DFT results

At the rev-vdW-DF2 level, the reaction Hf(CH3O)(MeCp)2(CH3)(NH)* + H* → Hf(CH3O)(MeCp)2(NH)* + CH4* on Hf/N-terminated HfN(100) (remark: a much lower path may exist) shows a TS Hf···C distance (bond cleavage) of 2.81 Å, a C-H bond length in the transition state (forming bond) of 1.53 Å, an abs(ν_imag) at the TS, rigid slab of 1370 cm-1, a Bader charge on the adsorbate in the transition state (net) of -1.21 e and a ΔE_ZPE‡ for the forward reaction of -0.05 eV.